Simulation summary

hybrid DFT (HSE06) gives TiTa2C2 (No. 71) an E_f of -0.79 eV/atom.
TM gives Zr2Si3 (Fdd2) (remark: doubtful: it includes the strain energy of another functional's geometry) an E_f of -0.80 eV/atom.
rSCAN predicts that Zr2PdSi2 (P4/mbm) has an E_f of -0.97 eV/atom.
DFT-PBEsol gives Mg3AgAl3Ge2 (No. 189) an E_f of -0.17 eV/atom.